Computed values

## MgHf2O5 (space group C2/m)
HSE06 hybrid DFT results
total magnetic moment per atom: 0.00 μB per atom

## ErAuO (space group R-3m)
GGA-PBE results
remark: 4f moments left out
total magnetic moment per atom: 0.00 μB per atom

## rhombohedral La2TeI2 (space group R-3m)
r2SCAN meta-GGA results
total magnetic moment per atom: 0.00 μB per atom

## monoclinic Na2ZrS3 (space group C2/m)
r2SCAN meta-GGA results
total magnetic moment per atom: 0.00 μB per atom

## Cs2BaEuCl6 (space group R3)
GGA-PBE results
total magnetic moment per atom: 0.70 μB per atom

## monoclinic Rb3AcBr6 (space group P21/c)
r2SCAN+rVV10 results
total magnetic moment per atom: 0.00 μB per atom

## half-Heusler ScPdBi
r2SCAN+rVV10 results
total magnetic moment per atom: 0.00 μB per atom

## K4ZnFe2GeS8 (space group P2)
r2SCAN meta-GGA results
total magnetic moment per atom: 0.00 μB per atom

## tetragonal La2Fe2O3S2 (space group I4/mmm)
r2SCAN meta-GGA results
total magnetic moment per atom: 0.00 μB per atom

## monoclinic Ba2PbCeO6 (space group P21/c)
r2SCAN meta-GGA results
total magnetic moment per atom: 0.00 μB per atom

## CsCl-type CoGa
r2SCAN+rVV10 results
total magnetic moment per atom: 0.00 μB per atom

## monoclinic Cs2Al2TeSe3 (space group C2/c)
HSEsol results
total magnetic moment per atom: 0.00 μB per atom

## trigonal SrMn2N2 (space group P-3m1)
r2SCAN+rVV10 results
total magnetic moment per atom: 0.00 μB per atom

## cubic La3SiO (space group Pm-3m)
r2SCAN meta-GGA results
total magnetic moment per atom: 0.00 μB per atom

## triclinic OH2SCl4 (space group P1)
r2SCAN+D3 results
total magnetic moment per atom: 0.00 μB per atom

## ScRh3B (space group Pmm2)
r2SCAN meta-GGA results
remark: the magnetic order is undecided
total magnetic moment per atom: 0.09 μB per atom

## Ce3HgN (space group Pm-3m)
GGA-PBE results
total magnetic moment per atom: 0.48 μB per atom

## tetragonal Pb2HfTiO6 (space group P4mm)
HSE06 hybrid DFT results
total magnetic moment per atom: 0.00 μB per atom

## monoclinic Sr2BN2I (space group P21/m)
r2SCAN meta-GGA results
total magnetic moment per atom: 0.00 μB per atom

## triclinic Mg2Hf5O12 (space group P1)
r2SCAN meta-GGA results
total magnetic moment per atom: 0.00 μB per atom

## KNb2O4 (space group Pmm2)
r2SCAN meta-GGA results
total magnetic moment per atom: 0.04 μB per atom

## rhombohedral CaPtO3 (space group R-3)
vdW-DF3-opt2 results
total magnetic moment per atom: 0.00 μB per atom

## monoclinic GaAsO4 (space group C2/m)
r2SCAN+U results
total magnetic moment per atom: 0.00 μB per atom

## PbFCl-type EuIF
r2SCAN meta-GGA results
remark: the magnetic order is undecided
total magnetic moment per atom: 2.33 μB per atom